First-principles data

When IrLaSi₃ (I4mm) is calculated with DFT-r2SCAN, the density of states N(E) averaged over approximately E_F ± 0.2 eV is 0.305 states/eV per atom. When B2 FeCo is calculated with DFT-r2SCAN, the density of states N(E) averaged over approximately E_F ± 0.2 eV is 0.249 states/eV per atom, the average Fermi velocity is 8.482 10⁵ m/s, the spin polarisation in the vicinity of the Fermi level is -0.65 % and the maximum local spin moment is 3.184 μ_B. Experimentally, FeCo (Pm-3m) has an ordered moment of 3.05 μB (ordered CsCl type, for Fe, approximate). When NiPd₂PtSi₄ (Pm) (-1.5% biaxial strain parallel to (001)) is calculated with DFT-PBE, the density of states N(E) averaged over approximately E_F ± 0.2 eV is 0.325 states/eV per atom, the E_strained − E_unstrained is 4.657 meV per atom and the mean in-plane normal stress in the tension-positive convention is -3.486 GPa. We ran DFT-PBE on FeCr₃Si₄ (R3) (+3.6% biaxial strain parallel to (0001)) and found that its density of states N(E) averaged over approximately E_F ± 0.2 eV is 0.788 states/eV per atom, its spin polarisation in the vicinity of the Fermi level is -9.43 %, its maximum local spin moment is 0.943 μ_B and its mean in-plane normal stress in the tension-positive convention is 12.27 GPa. When PdNi3Ge4 (Pm) (-1.6% uniaxial strain along [100]) is calculated with revPBE, the density of states N(E) averaged over approximately E_F ± 0.2 eV is 0.338 states/eV per atom, the E_strained − E_unstrained is 1.586 meV per atom and the uniaxial tensile stress (negative in compression) is -1.888 GPa. When cubic double perovskite strontium iron molybdate (under 2 GPa pressure) is calculated with vdW-DF-cx, the density of states N(E) averaged over approximately E_F ± 0.2 eV is 0.179 states/eV per atom, the spin polarisation in the vicinity of the Fermi level is -82.53 % and the maximum local spin moment is 3.706 μ_B. When Co₂OTe (P2₁/m) is calculated with DFT-PBE, the density of states N(E) averaged over approximately E_F ± 0.2 eV is 0.980 states/eV per atom and the maximum local spin moment is 1.845 μ_B. We ran DFT-PBEsol on δ′-niobium mononitride (+1.6% [11̄00] uniaxial strain, lateral dimensions fixed) and found that its density of states N(E) averaged over approximately E_F ± 0.2 eV is 0.318 states/eV per atom, its average Fermi velocity is 4.089 10⁵ m/s, its E_strained − E_unstrained is 3.699 meV per atom and its uniaxial tensile stress (negative in compression) is 7.439 GPa. We ran DFT-PBEsol on a 2D sheet of Mo₄SSeTe₆ (under an in-plane biaxial strain of +1.5%) and found that its density of states N(E) averaged over approximately E_F ± 0.2 eV is 0.315 states/eV per atom, its E_strained − E_unstrained is 5.018 meV per atom and its mean in-plane 2D stress (positive = tensile) is 3.032 N/m. When fluorite-type CoSi2 (Fm-3m) is calculated with DFT-PBEsol, the density of states N(E) averaged over approximately E_F ± 0.2 eV is 0.343 states/eV per atom and the average Fermi velocity is 7.521 10⁵ m/s. We ran DFT-r2SCAN on Au2CuSn (P4mm) and found that its density of states N(E) averaged over approximately E_F ± 0.2 eV is 0.263 states/eV per atom. We ran DFT-PBE on Ag₂SrAs₂ (I4/mmm) and found that its density of states N(E) averaged over approximately E_F ± 0.2 eV is 0.382 states/eV per atom. We ran DFT-PBE on TiSn2S3Se3 (P3m1) (at 0.5 GPa) and found that its density of states N(E) averaged over approximately E_F ± 0.2 eV is 0.094 states/eV per atom. We ran DFT-r2SCAN on CoBe (Pm3̄m) and found that its density of states N(E) averaged over approximately E_F ± 0.2 eV is 0.886 states/eV per atom, its average Fermi velocity is 3.632 10⁵ m/s, its spin polarisation in the vicinity of the Fermi level is -65.54 % and its maximum local spin moment is 0.555 μ_B. When AgZrGe (I4/mmm) is calculated with DFT-PBEsol, the density of states N(E) averaged over approximately E_F ± 0.2 eV is 0.285 states/eV per atom. We ran rSCAN on Sn₃Au (Pm3̄m) (remark: doubtful) and found that its density of states N(E) averaged over approximately E_F ± 0.2 eV is 0.373 states/eV per atom. We ran SCAN on Cu₂OS (R3̄m) and found that its density of states N(E) averaged over approximately E_F ± 0.2 eV is 0.521 states/eV per atom and its average Fermi velocity is 4.786 10⁵ m/s. When Ag₅Mg₃Y₂ (Amm2) is calculated with SCAN, the density of states N(E) averaged over approximately E_F ± 0.2 eV is 0.609 states/eV per atom. We ran GFN1-xTB (tight binding) on SiC (Cm) (+1.6% uniaxial strain along [010], other dimensions held) (remark: doubtful: it relaxed to a cell whose proportions differ from the given one's by over 8%) and found that its density of states N(E) averaged over approximately E_F ± 0.2 eV is 0.316 states/eV per atom, its E_strained − E_unstrained is 2.281 meV per atom and its uniaxial tensile stress (negative in compression) is 3.956 GPa. We ran rSCAN on TiTa₃P₄ (Pm3̄m) and found that its density of states N(E) averaged over approximately E_F ± 0.2 eV is 0.670 states/eV per atom. We ran DFT-PBEsol on a 2D sheet of VS₂ (vanadium disulfide) (same cell size and shape as SnS₂) and found that its density of states N(E) averaged over approximately E_F ± 0.2 eV is 1.145 states/eV per atom, its spin polarisation in the vicinity of the Fermi level is 97.15 % and its maximum local spin moment is 1.203 μ_B. We ran LAK on Hf2ZrTi2N5 (Imm2) and found that its density of states N(E) averaged over approximately E_F ± 0.2 eV is 0.381 states/eV per atom. We ran WC on NiCoFe₂B₂ (Cm) and found that its density of states N(E) averaged over approximately E_F ± 0.2 eV is 0.876 states/eV per atom, its spin polarisation in the vicinity of the Fermi level is -43.54 % and its maximum local spin moment is 2.113 μ_B. We ran optB88-vdW on PtVTe₄ (P2/m) and found that its density of states N(E) averaged over approximately E_F ± 0.2 eV is 0.613 states/eV per atom, its spin polarisation in the vicinity of the Fermi level is 48.43 % and its maximum local spin moment is 1.844 μ_B. When CaSi₂ (calcium disilicide) (I4/mmm) is calculated with DFT-PBEsol, the density of states N(E) averaged over approximately E_F ± 0.2 eV is 0.352 states/eV per atom, the average Fermi velocity is 9.669 10⁵ m/s, the direction-averaged ω_p is 7.389 eV, the free-carrier plasma energy in the c direction is 4.432 eV, the orientation-averaged ρλ product is 10.40 10⁻¹⁶ Ω m² and the ρλ figure of merit for basal-plane transport is 8.265 10⁻¹⁶ Ω m². When WZrHfC (P6̄m2) (-3% [0001] uniaxial strain, lateral dimensions fixed) is calculated with DFT-r2SCAN, the density of states N(E) averaged over approximately E_F ± 0.2 eV is 0.774 states/eV per atom, the E_strained − E_unstrained is 14.60 meV per atom and the uniaxial tensile stress (negative in compression) is -9.790 GPa. We ran RPBE on W₅Ti₂ (Fmmm) ([100] axis strained uniaxially by +1%) and found that its density of states N(E) averaged over approximately E_F ± 0.2 eV is 0.835 states/eV per atom. We ran DFT-r2SCAN on ZnSiN₂ (zinc silicon nitride) (P6̄m2) (same cell size and shape as ZnGeN₂) and found that its density of states N(E) averaged over approximately E_F ± 0.2 eV is 0.398 states/eV per atom. We ran DFT (LDA) on PbLi₂NAs (P4/mmm) (biaxially strained by +1% in the (001) plane, cell otherwise fixed) and found that its density of states N(E) averaged over approximately E_F ± 0.2 eV is 0.519 states/eV per atom, its E_strained − E_unstrained is 1.716 meV per atom and its mean in-plane normal stress in the tension-positive convention is 1.718 GPa. We ran DFT-PBE on CuCoCr₆ (P6̄m2) (same cell size and shape as V₆CoCu) and found that its density of states N(E) averaged over approximately E_F ± 0.2 eV is 1.366 states/eV per atom, its spin polarisation in the vicinity of the Fermi level is -12.58 % and its maximum local spin moment is 1.201 μ_B. We ran DFT (LDA) on SbNbP2I2 (P-6m2) (on the lattice of SbNbP2Br2) and found that its density of states N(E) averaged over approximately E_F ± 0.2 eV is 0.483 states/eV per atom. We ran DFT-PBE on Fe2Ni2O (Cmmm) (-1.5% uniaxial strain along [001]) and found that its density of states N(E) averaged over approximately E_F ± 0.2 eV is 0.599 states/eV per atom, its spin polarisation in the vicinity of the Fermi level is -56.83 % and its maximum local spin moment is 2.907 μ_B.